## VIBr$_{2}$ (#2)
r²SCAN+U results
density: 4.28 g cm⁻³

## ScK$_{5}$O$_{2}$F$_{4}$ (#164)
r²SCAN results
density: 2.98 g cm⁻³
cohesive energy: 4.35 eV/atom

## MoRa$_{3}$O$_{6}$ (#2)
r²SCAN results
density: 8.18 g cm⁻³
cohesive energy: 5.38 eV/atom

## Ce₂FeZn₆ (Fm-3m)
r²SCAN results
density: 7.02 g cm⁻³
decomposition energy ΔE$_{d}$ (compound minus competing phases): 146 meV per atom
cohesive energy: 2.53 eV/atom
density of states at the Fermi level: 0.78 per eV per atom

## PdHgCs$_{2}$Cl$_{6}$ (#139)
r²SCAN+rVV10 results
density: 4.52 g cm⁻³
decomposition energy ΔE$_{d}$ (compound minus competing phases): -17 meV per atom
cohesive energy: 2.94 eV/atom

## Be$_{2}$NiMn (#216)
r²SCAN results
density: 5.59 g cm⁻³
cohesive energy: 4.04 eV/atom
density of states at the Fermi level: 0.37 per eV per atom

## LiNi3O6 (C2/m)
r²SCAN+U results
density: 4.65 g cm⁻³
decomposition energy ΔE$_{d}$ (compound minus competing phases): 60 meV per atom

## In$_{2}$Mg$_{2}$Se$_{5}$ (#5)
r²SCAN+rVV10 results
density: 4.46 g cm⁻³
decomposition energy ΔE$_{d}$ (compound minus competing phases): 32 meV per atom
cohesive energy: 3.49 eV/atom